Simulation summary

- stannous sulfide (No. 31): LDA (remark: doubtful: it includes the strain energy of another functional's geometry) formation energy per atom -0.5 eV per atom [lab value: SnS (Pnma): formation enthalpy = -100 kJ/mol (298 K)]
- scandium oxyiodide (No. 59): rVV10 formation energy per atom -2.8 eV per atom
- Pb2SSn4Te5 (No. 156), uniaxial strain ε = -3% along [11-20]: r2SCAN cell volume per atom 32 A^3/atom
- Hf2O9PbSr3 (No. 164): MS-PBEl CBM effective mass 0.51 m_e
- AsAu5Ti (No. 123): PBEsol magnetic moment 0.1 Bohr magnetons per atom
- CoFe2Mn (No. 139): SevenNet-l3i5 (machine-learned potential) compression modulus 193 GPa
- NbWC2 (Pmm2), +3% uniaxial strain along [100], other dimensions held: r2SCAN mean nearest-neighbor separation 2.242 Å, shortest W–X distance (X in the first shell) 2.224 Å, longest W bond length in the first coordination shell 2.259 Å
- L12 Pd3Ti, (111) plane strained biaxially by +2.4%, remaining dimensions unchanged: PBEsol elastic strain energy 23.38 meV/atom, direction-averaged in-plane stress σip (positive for tension) 10.31 GPa
- ordered ZnSe0.8Te0.2 (No. 160): r2SCAN theoretical VBM–CBM gap 1.0 eV
- Fe5NiPdPt (No. 38): MACE-MPA-0 (machine-learned potential) Voigt–Reuss–Hill shear modulus 59.61 GPa, Young's modulus (Voigt–Reuss–Hill average) 159.5 GPa, Poisson's ratio (Voigt–Reuss–Hill average) 0.338, longitudinal wave velocity of the polycrystalline aggregate 4.872 km/s, speed of sound (shear waves, polycrystal) 2.410 km/s, elastic Debye temperature θD 343.1 K
- CoF6In (No. 148): rMS-RPBEl spin polarisation near the Fermi level -99.99 %, maximum local spin moment 3.194 μ_B
- Fe2CoNi (P4/mmm), -3% biaxial strain in the (110) plane: EAM (force field) (remark: doubtful: it relaxed to a cell whose proportions differ from the given one's by over 8%) elastic strain energy 22.31 meV/atom, direction-averaged in-plane stress σip (positive for tension) -11.18 GPa